First-principles data

1. reaction CH3C(CH2)CHC(CH3)CH2O* → dmpd* + O* on Ru(0001), dmpd: 2,4-dimethylpentadienyl: r2SCAN+rVV10//rev-vdW-DF2 (remark: not checked against measurements) reaction energy with each species adsorbed separately -1.26 eV
2. methylated amorphous SiO₂ with 2.8 Si-CH₃/nm² and 1.4 OH/nm² (model of SiOCH), reaction CoCp(CO)2 → Co(C5H5)(CO)* + CO (CoCp(CO)2 = dicarbonyl(cyclopentadienyl)cobalt) at a full inhibitor layer of bis(dimethylamino)dimethylsilane (bound by SiMe2(NMe2)2 + H* → SiC4H12N* + C2H7N; 0.7 per nm²), A = 1.45 nm², P = 10 Pa: transition-state theory on r2SCAN+rVV10 (remark: not checked against measurements; one patch of a glass that a learned potential made; the slab may have a lower form; with estimated vibrations) log10(A / s⁻¹) for the reaction from the adsorbed state at 250 °C 12.5, log10[k(250 °C)/s⁻¹] for the adsorbed precursor state reacting -11.3
3. low-density amorphous InGaZnO₄ (4.75 g/cm³), O atom (bonded to 3 Ga; 2.81 Å from the defect) at an O vacancy (charge 0; the missing O was bonded to 1 Ga and 2 Zn; nearest metals Ga at 1.5 Å, Zn at 1.7 Å, Zn at 2.8 Å, In at 3.1 Å and Ga at 3.6 Å): LAK on r2SCAN geometries (remark: such values missed their lab check; a learned potential made the glass) ¹⁷O quadrupole coupling C_Q (eQV_zz/h) 5.06 MHz
4. H₂* + F* → HF* + H* over Mo(110) at an F precoverage of 7.1 per nm², 1.12 nm² of surface per periodic cell: optB88-vdW//rev-vdW-DF2 (remark: not checked against measurements; the layer rearranges into a higher form than its reference, and a lower one may exist; an adsorbed state may be short-lived) reaction energy with each species adsorbed separately 0.38 eV
5. amorphous Al₂O₃ with 7.2 OH/nm², GaCl3 adsorbed on a full inhibitor layer of (dimethylamino)trimethylsilane (bound by SiMe3(NMe2) + H* → SiC3H9* + C2H7N; 2.7 per nm²), less one molecule per cell,, cell footprint 1.11 nm²: transition-state theory on r2SCAN+rVV10 (remark: not checked against measurements; one patch of a glass that a learned potential made; the slab has a lower form; with estimated vibrations) Arrhenius Ea for molecular desorption at 250 °C 2.08 eV, log10 of the pre-exponential for desorption of the adsorbed molecule without reaction, in s⁻¹, at 250 °C 18.5, log10 of the rate constant for non-dissociative desorption in s⁻¹ at 150 °C -6.3, log10 of the rate constant for non-dissociative desorption in s⁻¹ at 250 °C -1.5, log10 of the rate constant for non-dissociative desorption in s⁻¹ at 350 °C 1.7
6. p(2×2) asymmetric-dimer structure of clean Si(100), Si3H8 adsorbed, cell footprint 1.18 nm²: r2SCAN+rVV10 change in the cell's dipole moment on adsorption (positive if its positive end points outward) 0.35 e Å, ΔE_ZPE of adsorption 0.00 eV
7. non-crystalline In-Zn oxide of metal composition In:Zn = 1:1, O atom (bonded to 2 In and 2 Zn; 3.24 Å from the defect) at interstitial H (charge +1; as a hydroxyl; nearest metals Zn at 2.3 Å, Zn at 2.5 Å, In at 2.7 Å, Zn at 2.7 Å and In at 2.9 Å): HSE06 on r2SCAN geometries (remark: such values missed their lab check; a learned potential made the glass; includes a lasting rearrangement of the glass; the sign means little, as η is near 1) ¹⁷O quadrupole coupling C_Q (eQV_zz/h) -1.59 MHz
8. amorphous HfO₂ with 6.7 OH/nm², bis(cyclopentadienyl)dimethylhafnium adsorbed on a full inhibitor layer of acetic acid (bound by AcOH + OH* → C2H3O2* + H2O; 6.7 per nm²), less one molecule per cell,, cell footprint 1.19 nm²: transition-state theory on rev-vdW-DF2//r2SCAN+rVV10 (remark: not checked against measurements; one patch of a glass that a learned potential made; with estimated vibrations) Arrhenius Ea for molecular desorption at 250 °C 0.52 eV, log10 of the rate constant for non-dissociative desorption in s⁻¹ at 150 °C 11.6, log10 of the rate constant for non-dissociative desorption in s⁻¹ at 250 °C 12.8